Calculated properties

formula, space group, case, method, remark, result, experiment
copper bismuth zirconium sulfide (CuBiZrS₄), Imma, at 1 GPa, HSE06, -, volume 22.2 A^3/atom, -
Nb-Pd compound Nb₂Pd, I4/mcm, -, PET-OMat-S (machine-learned potential), without LO-TO splitting, highest phonon wavenumber at q = 0 (without LO–TO splitting) 294 cm⁻¹, -
BaCaCuGa, R3m, -, PBEsol, -, 300 K lattice-scattering resistivity in the basal plane 53.85 μΩ·cm; c-axis ρe-ph at 300 K 65.23 μΩ·cm; λep 0.430; electronic mean free path at T = 300 K 5.560 nm, -
Mg-Au-Cu-Ga compound MgAuCuGa, F4̄3m, -, MACE-MPA-0 (machine-learned potential), -, volume 15.9 A^3/atom, -
BaCaS2, R-3m, +1.6% biaxial strain in the (0001) plane, HSE06, -, calculated electronic band gap 3.06 eV, -
K₃HF₂, Immm, -, SevenNet-0 (machine-learned potential), -, enthalpy of formation -1.86 eV/atom, -
HfMoS₃Te, P3m1, "+1.6% biaxial strain in the (0001) plane, other dimensions held", r2SCAN+rVV10, -, lowest q = 0 optical phonon frequency ν_opt (minus sign if imaginary) 22.34 cm⁻¹, -
calcium cobalt carbide (Ca₃CoC₄), C2/m, +1% biaxial strain in the (100) plane, r2SCAN, -, lowest q = 0 optical phonon frequency ν_opt (minus sign if imaginary) 74.45 cm⁻¹, -
disilver selenide (Ag₂Se), P3̄m1, -, LDA, -, calculated electronic band gap 0.00 eV, Ag2Se (P212121): band gap 0.08 eV (293 K)
Si₂GeAl, Cm, -, r2SCAN, -, enthalpy of formation 0.34 eV/atom, -
vanadium palladium antimonide (VPdSb), F4̄3m, at 2.5 GPa, r2SCAN, doubtful: the result may have an error that comes from the set-up or the analysis; without LO-TO splitting, highest phonon wavenumber at q = 0 (without LO–TO splitting) 181 cm⁻¹, -
ordered chalcopyrite zinc tin diphosphide, -, -0.8% uniaxial strain along [001], HSE06, -, unit-cell parameter a 5.684 Å; c-axis length 11.26 Å; theoretical density 4.494 g/cm^3; average distance from each atom to its closest neighbor 2.426 Å; shortest Zn–X distance (X in the first shell) 2.397 Å; d_max from Zn to its first coordination shell 2.397 Å, "unstrained ZnSnP2 (chalcopyrite, I-42d): a = 5.65, c = 11.3 Å (298 K), density 4.52 g/cm³ (298 K, X-ray)"
barium strontium oxide (BaSr₂O₃), Immm, -, MS1, -, calculated minimum direct band gap 2.832 eV, -
LiHf2Ti, P4/mmm, -, r2SCAN, -, lowest q = 0 optical phonon frequency ν_opt (minus sign if imaginary) 78.92 cm⁻¹, -
CdMnTe2, Pmm2, -, r2SCAN+rVV10, not the ground state, volume 33.1 A^3/atom, -
sodium silver zirconium selenide (NaAg₃ZrSe₄), P4̄3m, -, LDA, -, hole effective mass mh* harmonically averaged over directions 0.618 m_e, -
MgZn3W4O16, P2, -, LDA, doubtful: it includes the strain energy of another functional's geometry, enthalpy of formation -2.41 eV/atom, -
tantalum tungsten boride (TaW₂B₆), R3̄m, -, r2SCAN, -, N(E) within ~0.4 eV of EF 0.306 states/eV per atom; maximum zone-centre vibrational frequency of the computational cell 899.8 cm⁻¹, -
GeSbTe3, P21/m, at 2 GPa, r2SCAN+rVV10, -, volume 28.8 A^3/atom, -
magnesium cadmium oxide (Mg₂CdO₃), I4/mmm, -, r2SCAN, without LO-TO splitting, highest phonon wavenumber at q = 0 (without LO–TO splitting) 583 cm⁻¹, -
InNbCu4, F-43m, -, HSE06, -, N(E) within ~0.2 eV of EF 0.202 states/eV per atom; spin polarisation near the Fermi level 88.54 %; maximum site-projected spin moment 1.689 μ_B, -
scandium gold carbide (Sc₂Au₂C), R3̄m, -, r2SCAN, -, N(E) within ~0.2 eV of EF 0.212 states/eV per atom; direction-averaged Drude plasma frequency 3.227 eV; free-carrier plasma energy in the ab plane 3.464 eV; c-axis Drude plasma frequency 2.690 eV; orientationally averaged ρλ figure of merit 29.44 10⁻¹⁶ Ω m²; ρ0λ within the basal plane 28.54 10⁻¹⁶ Ω m², -
Sr2CdO3, I4/mmm, at 16 GPa, PBEsol, -, volumetric change -11.31 %, -
Ca-La-Cu-Ga compound CaLaCuGa, F4̄3m, -, MS2, -, enthalpy of formation -0.28 eV/atom, -